DFT results

With r2SCAN meta-GGA, we obtain for Rh2PdAl (space group P4/mmm) (in the Rh2CuAl lattice) a density of states within about 0.2 eV of the Fermi energy of 0.831 states/eV per atom and an average Fermi velocity of 3.280 10⁵ m/s.
Calculations on Zn2HfSiO6 (space group R3) with r2SCAN meta-GGA yield a minimum optical phonon frequency ω_min at the Γ point (imaginary modes negative) of 66.54 cm-1, a direction-averaged optical dielectric constant of 4.146, a long-wavelength refractive index n_∞ averaged over polarisation directions of 2.036 and a birefringence Δn (n_e − n_o) of -0.031.
With DFT-LDA, we obtain for InGa2BN4 (space group R3m) a calculated lowest direct band-gap energy E_dir of 0.986 eV.
With HISS, we obtain for TaNiCuSi2 (space group I-4m2) a calculated band gap of 0.00 eV.